trigonal In2 Sn2 Te5 [P-3m1] by rVV10 → ΔE_f -0.26 eV per atom
monoclinic Ba6 S5 Te1 [C2/m] by r2SCAN-L (remark: doubtful: it includes the strain energy of another functional's geometry) → ΔE_f -2.28 eV per atom